Crystal; Symmetry; Method; Computed band gap [eV]
KBaHfNbO₆; F-43m, no. 216; DFT (r2SCAN); 2.92